Computed values

tetragonal Ti4Pt4In2BiSb [I-4] by B1WC => calculated VBM–CBM gap 1.54 eV
In3ScO6 [R-3], on the lattice of Y3ScO6 by GW (G₀W₀@HSE06) => calculated VBM–CBM gap 3.11 eV
tetragonal SrIn2Se4 [I422], in the CaIn2Se4 lattice by HSE06 => calculated VBM–CBM gap 2.62 eV
AgAu2Al [P63/mmc] by r²SCAN+SOC => calculated VBM–CBM gap 0.00 eV